Simulation summary

compound; system; functional; result
gaseous iPrOH; name: isopropanol; ωB97X-D3(BJ); "minimum Hirshfeld group charge q(CH3) 0.01 e; most positive stockholder (Hirshfeld) charge on a single CH3 moiety 0.02 e; Hirshfeld group charge of CH 0.04 e; Hirshfeld group charge of OH -0.07 e"
gaseous mmp⁻; singlet, anion of: 1-methoxy-2-methyl-2-propoxyl radical; ωB97X-D3(BJ); "minimum Hirshfeld group charge q(CH3) -0.11 e; most positive stockholder (Hirshfeld) charge on a single CH3 moiety 0.01 e; least positive Hirshfeld partial charge among the oxygen atoms -0.52 e; highest q_Hirshfeld among the O atoms -0.21 e; Hirshfeld group charge of CH2 0.01 e; stockholder (Hirshfeld) charge on the C atom that carries no H -0.06 e"
gaseous guan; name: the neutral radical of the N,N'-diisopropyl-2-dimethylamidoguanidinato ligand; ωB97X-D3(BJ); "minimum Hirshfeld group charge q(CH3) 0.01 e; most positive stockholder (Hirshfeld) charge on a single CH3 moiety 0.07 e; net Hirshfeld charge on each CH fragment 0.04 e; least positive Hirshfeld partial charge among the nitrogen atoms -0.15 e; highest q_Hirshfeld among the N atoms -0.14 e; stockholder (Hirshfeld) charge on the C atom that carries no H 0.13 e"
gaseous C5Me5H; name: pentamethylcyclopentadiene; ωB97X-D3(BJ); "minimum Hirshfeld group charge q(CH3) 0.01 e; most positive stockholder (Hirshfeld) charge on a single CH3 moiety 0.02 e; Hirshfeld charge on each C atom that bears no H -0.03 e; Hirshfeld group charge of CH 0.01 e"
gaseous C5Me5H⁺; doublet, cation of: pentamethylcyclopentadiene; ωB97X-D3(BJ); "minimum Hirshfeld group charge q(CH3) 0.10 e; most positive stockholder (Hirshfeld) charge on a single CH3 moiety 0.15 e; lowest partial atomic charge (Hirshfeld) of any carbon not bound to hydrogen 0.04 e; maximum Hirshfeld charge on a single C atom with no attached H 0.10 e; Hirshfeld group charge of CH 0.06 e; minimum Hirshfeld spin population on a single CH3 group 0.01"